{"compound": "clean Cu(100)", "system": "F atom (bonded to 2 Cu of the surface) of adsorbed atomic F, adsorbate coverage of 0.99 per nm²", "method": "RPBE ΔSCF on r2SCAN+rVV10 geometries", "remark": "its lab check passed, but had no case like this", "F 1s binding energy (referenced to the Fermi level, calibrated to one measured line) [eV]": 682.83}
{"compound": "amorphous HfO2 with 6.7 OH groups/nm²", "system": "F atom (bonded to C, and to Hf of the surface) of intact adsorbed CH3F, adsorbate coverage of 0.84 per nm²", "method": "r2SCAN ΔSCF on r2SCAN+rVV10 geometries", "remark": "its lab check passed, but had no case like this; one small patch, and a learned potential made the glass", "binding energy E_b of the fluorine 1s level with respect to the vacuum level of the surface without adsorbates (calibrated to one measured line) [eV]": 692.27}